HSE06 (partly with r2SCAN force constants) + T-matrix and Boltzmann transport run on wurtzite gallium mononitride (P63mc, No. 186), lead substituting for gallium, charge -1, no free-carrier scattering, 1e20 defects/cm³, averaged over directions (remark: the same calculation in r2SCAN missed its lab check on dopants that give free carriers; the defect's scattering is probably a little low) finished: lattice thermal conductivity at 300 K (with only the defect's force-constant change) = 106 W/(m K)